{"compound": "the reaction SiI3CH2CHCH2* → CH2CHCH2* + SiI3* on Si-terminated NiSi2(111)", "method": "rev-vdW-DF2", "remark": "not checked against measurements", "ΔE_rxn (species adsorbed separately) [eV]": -0.70}
{"compound": "perovskite SrTiO3 with 1 Y for Ti and 1 interstitial H in 8 formula units", "system": "lowest arrangement found, stress-free, space group P1, pseudocubic axes a ≤ b ≤ c, single domain at 0 K and fixed strain", "method": "DFT-LDA", "remark": "the same calculation in r2SCAN+rVV10 missed its lab check; the field probably drives it into or near another form; the cell is polar, so this may be a frozen ferroelectric's response; omits the quantum motion that keeps real SrTiO3 non-polar", "secant permittivity along b between ±1 MV/cm": 106, "ΔP_b at 1 MV/cm (stiffer polarity) [μC/cm2]": 5.44, "b-axis energy storage density (ESD) at 1 MV/cm in the stiffer sense [J/cm³]": 2.55, "P_ind along b at 1 MV/cm (softer field polarity) [μC/cm2]": 13.20, "stored energy density at 1 MV/cm along the b axis for the softer field polarity [J/cm³]": 7.55}